Computed values

Within r2SCAN, tetragonal B2CNi2U (space group I4/mmm) is found to have a net spin moment of 0.00 μB/atom.

La2Fe2O7 (space group Fd-3m) was studied in r2SCAN, where its net spin moment equals 0.00 μB/atom.

BaCrC (space group P4/nmm) was studied in r2SCAN+rVV10, where its net spin moment equals 0.00 μB/atom.

triclinic Mn3O5 (space group P-1) was studied in r2SCAN+U, where its net spin moment equals 1.38 μB/atom.